GeSi3C3Sn (Pm)
functional: PET-OMat-S (machine-learned potential)
lowest zone-center optical phonon frequency (negative if imaginary): 89.65 cm-1

In₃GaAs₂Sb₂ (P4̄m2, tetragonal)
functional: MACE-MPA-0+D3(BJ) (machine-learned potential)
lowest zone-center optical phonon frequency (negative if imaginary): 45.20 cm-1

In₂CH₂ (I4̄m2, tetragonal)
functional: r2SCAN meta-GGA
lowest zone-center optical phonon frequency (negative if imaginary): -217.2 cm-1

CdCl₂ (R3̄m, rhombohedral)
functional: DFT-LDA
lowest zone-center optical phonon frequency (negative if imaginary): 142.4 cm-1

WSeTe, two-dimensional (2D) nanosheet, under an in-plane biaxial strain of +1.2%
functional: MACE-MPA-0 (machine-learned potential)
lowest zone-center optical phonon frequency (negative if imaginary): 131.2 cm-1

MnB2 (P6/mmm)
functional: r2SCAN meta-GGA
remark: not the ground state; doubtful
lowest zone-center optical phonon frequency (negative if imaginary): 331.4 cm-1

LiMg₆InO₈ (P4/mmm, tetragonal)
functional: MACE-MPA-0 (machine-learned potential)
lowest zone-center optical phonon frequency (negative if imaginary): 139.4 cm-1

GeSi7 (Amm2), +1% uniaxial strain along [001], other dimensions held
functional: Tersoff (force field)
lowest zone-center optical phonon frequency (negative if imaginary): 137.0 cm-1

alpha-MgCl2 (R-3m)
functional: rev-vdW-DF2
lowest zone-center optical phonon frequency (negative if imaginary): 156.5 cm-1

ZnGa₄ (P4/nbm, tetragonal)
functional: AM05
lowest zone-center optical phonon frequency (negative if imaginary): 40.05 cm-1

SrCd₂As₂ (P3̄m1, trigonal), in the SrCd₂P₂ lattice
functional: SevenNet-l3i5 (machine-learned potential)
lowest zone-center optical phonon frequency (negative if imaginary): 65.46 cm-1

GeSi6C7 (R3m)
functional: PET-OMAD-S (machine-learned potential)
lowest zone-center optical phonon frequency (negative if imaginary): 102.2 cm-1

Ga2NP (P3m1)
functional: PET-MAD-S 1.6 (machine-learned potential)
lowest zone-center optical phonon frequency (negative if imaginary): 101.9 cm-1

Ti₃Hf₃C₄Si₂ (P3m1, trigonal)
functional: SevenNet-l3i5 (machine-learned potential)
lowest zone-center optical phonon frequency (negative if imaginary): 52.62 cm-1

WMo (Cmmm, orthorhombic), +1% biaxial strain parallel to (100)
functional: EAM (force field)
lowest zone-center optical phonon frequency (negative if imaginary): 147.2 cm-1

wurtzite InN, +1.5% biaxial strain parallel to (0001)
functional: DFT (PBEsol)
lowest zone-center optical phonon frequency (negative if imaginary): 86.87 cm-1

GeBiSbSe₄ (R3m, rhombohedral)
functional: rVV10
lowest zone-center optical phonon frequency (negative if imaginary): 37.10 cm-1

Sc₃Ga₂N₅ (Immm, orthorhombic), in the Sc₃In₂N₅ lattice
functional: DFT (PBEsol)
lowest zone-center optical phonon frequency (negative if imaginary): -141.7 cm-1

CuPt-ordered Ga₂PAs, +1.5% biaxial strain parallel to (112̄0)
functional: PET-OMat-S (machine-learned potential)
lowest zone-center optical phonon frequency (negative if imaginary): 68.26 cm-1

Ba₂ZrSnO₆ (P4/mmm, tetragonal), -2.4% biaxial strain parallel to (110)
functional: DFT (PBEsol)
lowest zone-center optical phonon frequency (negative if imaginary): 84.24 cm-1
average high-frequency dielectric constant: 4.669
zero-frequency electronic refractive index (directional average): 2.161

MgCu₆Zn (P4/mmm, tetragonal)
functional: PET-OMAD-S (machine-learned potential)
lowest zone-center optical phonon frequency (negative if imaginary): 121.9 cm-1

La₂NiSiO₆ (P4/mmm, tetragonal)
functional: DFT (PBEsol)
remark: not the ground state
lowest zone-center optical phonon frequency (negative if imaginary): 86.54 cm-1

AlBAs₂, two-dimensional (2D) nanosheet
functional: DFT-LDA
lowest zone-center optical phonon frequency (negative if imaginary): -94.11 cm-1

LaYAl₂O₆ (P4/mmm, tetragonal)
functional: SevenNet-l3i5 (machine-learned potential)
lowest zone-center optical phonon frequency (negative if imaginary): -162.8 cm-1

ZrPbSi₂Ge₄ (Pm, monoclinic)
functional: SevenNet-l3i5 (machine-learned potential)
remark: doubtful: it relaxed to a cell whose proportions differ from the given one's by over 8%
lowest zone-center optical phonon frequency (negative if imaginary): 28.07 cm-1

hexagonal-diamond Ge (P63/mmc), +2.4% biaxial strain in the (0001) plane, other dimensions held
functional: GFN1-xTB (tight binding)
lowest zone-center optical phonon frequency (negative if imaginary): 51.15 cm-1

Ti₃Cr₂N₅ (C2/m, monoclinic)
functional: MACE-MPA-0 (machine-learned potential)
lowest zone-center optical phonon frequency (negative if imaginary): 125.7 cm-1

Be3Ga (P-6m2)
functional: MACE-MPA-0 (machine-learned potential)
remark: doubtful: it relaxed to a cell whose proportions differ from the given one's by over 8%
lowest zone-center optical phonon frequency (negative if imaginary): 113.3 cm-1

ThCN (C2/m, monoclinic), +2% biaxial strain parallel to (100)
functional: DFT (PBEsol)
lowest zone-center optical phonon frequency (negative if imaginary): 94.04 cm-1
average high-frequency dielectric constant: 7.425
zero-frequency electronic refractive index (directional average): 2.725

Al₄AsP₃ (P4̄3m, cubic), +1.5% biaxial strain parallel to (111)
functional: DFT (PBE)
lowest zone-center optical phonon frequency (negative if imaginary): 123.6 cm-1

SnSiGe (Cm), +1.6% biaxial strain in the (100) plane
functional: DFT (PBE)
lowest zone-center optical phonon frequency (negative if imaginary): 61.22 cm-1

Mo2Si3Ge (Amm2)
functional: PET-OMAD-S (machine-learned potential)
lowest zone-center optical phonon frequency (negative if imaginary): 181.9 cm-1